Calculated properties

1. tetragonal Pb2TiSnO6 (space group P4/mmm): GGA-PBEsol lattice constant a 4.010 Å, c 7.967 Å, ρ 8.774 g/cc, mean nearest-neighbour distance 2.131 Å, minimum distance from Pb to its nearest neighbors 2.769 Å, longest Pb bond length in the first coordination shell 2.884 Å
2. rhombohedral ordered Ga1.5In0.5O3 (space group R3): PW91 (remark: doubtful: it includes the strain energy of another functional's geometry) E_form -1.76 eV atom⁻¹
3. trigonal PbBrI (space group P3m1), -0.8% biaxial strain parallel to (0001): rev-vdW-DF2 lowest optical-branch frequency at the BZ center (negative for an imaginary mode) 63.32 1/cm
4. MoZrSe2Te2, isolated sheet: LDA (remark: doubtful) workfunction 5.26 eV